Computed values

We ran r2SCAN meta-GGA on gold-197 Mössbauer spectra of AuIn₂La₂ [#12] and found that its gold quadrupole splitting Δ is 1.84 mm/s, its principal EFG component Vzz at the Au site is 17.2 ×10²¹ V/m² and its EFG asymmetry (Au) is 0.23.

We ran r2SCAN + spin-orbit coupling on Cl₂F₂In₂V [#12] and found that its mL(V) with the spin axis along [1 −0.06 −0.94] is -0.023 μ_B and its mL(V) with the spin axis along [0.56 0.03 1] is -0.025 μ_B.

When Cl₂F₈Na [#15] is calculated with r2SCAN meta-GGA, the formation energy per atom is -1.0 eV/atom.

We ran r2SCAN+rVV10 on Y6IrTe5 [C2/m] and found that its elastic stiffness constant C15 is -8.0 GPa and its elastic stiffness constant C35 is 2.3 GPa.

We ran r2SCAN+rVV10 on ClNPu [#166] and found that its onset of opposite-spin states below the top of the valence band is 0.71 eV and its energy of the other spin channel's band edge above the conduction band minimum is 1.07 eV.

When gold-197 Mössbauer spectra of AuCaGaSr [#38] is calculated with r2SCAN meta-GGA, the gold quadrupole splitting Δ is 3.63 mm/s, the principal EFG component Vzz at the Au site is 33.2 ×10²¹ V/m² and the EFG asymmetry (Au) is 0.44.

We ran r2SCAN+rVV10 on Cl₆CsHgRh [#149] and found that its principal EFG component Vzz at the Hg site is 8.69 ×10²¹ V/m² and its EFG asymmetry (Hg) is 0.00.

When Ni on Ga's site in Ga2SiSe [I-42d] is calculated with HSE06 hybrid DFT, the transition level ε(-1/0) measured from the VBM is 0.72 eV, the transition level ε(-1/0) measured down from the CBM is 1.03 eV, the transition level ε(-2/-1) measured from the VBM is 1.63 eV and the transition level ε(-2/-1) measured down from the CBM is 0.12 eV.

We ran r2SCAN meta-GGA on SrErNpO6 [P-31c] (remark: 4f levels left out) and found that its heat of formation with spin-orbit effects included is -3.249 eV/atom.

When CrMoNi₂ [#123] is calculated with r2SCAN + spin-orbit coupling, the orbital moment of Mo for c-axis magnetisation is -0.010 μ_B, the orbital contribution to the Mo magnetic moment with spins oriented along the a axis is -0.001 μ_B and the orbital contribution to the Cr magnetic moment with spins oriented along the a axis is -0.004 μ_B.

We ran r2SCAN meta-GGA on Cd4ZnS5 [R3m] and found that its m* (hole polaron) is 1.2 m_e.

When MgGeP₂ (001) [I4̄2d]/BaTiO₃ (112̄0) [R3m] is calculated with r2SCAN+rVV10, the interface dipole is 1.41 eV.

We ran r2SCAN + spin-orbit coupling on WCrNiIr [Pmmm] and found that its magnetic anisotropy energy density is 2.47 MJ/m³, its magnetocrystalline anisotropy (MCA) is 0.81 meV per magnetic atom, its anisotropy field is 28 T, its magnetic hardness parameter κ is 7.97 and its upper limit of the energy product is 10 kJ/m³.

When IrO₅Rb₄ [#79] is calculated with r2SCAN meta-GGA, the Ir quadrupolar coupling magnitude is 1170 MHz and the highest Ir NQR frequency is 585 MHz.

When Ag₄CdGe₂S₇ [#9] is calculated with HSE06 + spin-orbit coupling, the intrinsic carrier concentration at 900 K is 7e+14 cm^-3.

We ran r2SCAN meta-GGA on CoRbS₃U [#63] and found that its density of states at the Fermi level is 0.26 per eV per atom.